First-principles data

formula	symmetry	system	functional	theoretical band gap [eV]
Fe2Co3Ag3	P4mm	keeping the Fe2Co3Cu3 lattice	PBEsol	0.00